DFT results

Q: What does DFT-LDA give for Ti2W2Co2NiPt (Cmmm)?
A: The calculated band gap is 0.00 eV.

Q: What does HSE06 hybrid DFT give for V11Mo(001) surface (Immm) (12.6 Å film)?
A: The calculated band gap is 0.00 eV.

Q: What does optB88-vdW give for Ba2Mg2PbGe (Imma)?
A: The calculated band gap is 0.00 eV.

Q: What does HSE06 hybrid DFT give for Ba2TiMnSe6 (P-3m1)?
A: The calculated band gap is 0.00 eV.

Task: estimate the HSE06 hybrid DFT result for a (010) slab of CaAuZn2 (about 10 Å thick (on the ordered crystal's own axes), with Mg for the outermost Ca).
Answer: calculated band gap 0.00 eV

Task: estimate the HSE06 hybrid DFT result for Sc2PBi (R3m).
Answer: calculated band gap 0.00 eV

Q: What does HSE06 hybrid DFT give for Al3BP3As(010) surface (Pmm2) (9.3 Å film)?
A: The calculated band gap is 0.72 eV.

Q: What does HISS give for the (001) surface of CoGa2 (Cmcm) (22.4 Å film)?
A: The calculated band gap is 0.00 eV.

Q: What does HISS give for the (11-20) surface of CaAuAs (P63mc) (8.8 Å film)?
A: The calculated band gap is 1.34 eV.

Task: estimate the DFT (PBEsol) result for La2Ni4P3(100) surface (I-4m2) (3.9 Å film).
Answer: calculated band gap 0.00 eV

Q: What does r2SCAN meta-GGA give for the (11-20) surface of Cd3HgZnS5 (R3m) (8.1 Å film)?
A: The calculated band gap is 1.85 eV.

Task: estimate the HSEsol result for Cd2HgZn2S5(010) surface (Cm) (4.0 Å film).
Answer: calculated band gap 3.02 eV

Task: estimate the DFT-LDA result for the (010) surface of TiNb2Mo3 (Cmm2) (4.5 Å film).
Answer: calculated band gap 0.00 eV

Task: estimate the HSE06 hybrid DFT result for Ta3Mo4Cr (P4/mmm).
Answer: calculated band gap 0.00 eV

Q: What does HSE06 hybrid DFT give for CsNaPH (P3m1)?
A: The calculated band gap is 1.88 eV.

Task: estimate the HSE06 hybrid DFT result for Ba4IrCuZn2(11-20) surface (P-6m2) (11.1 Å film).
Answer: calculated band gap 0.00 eV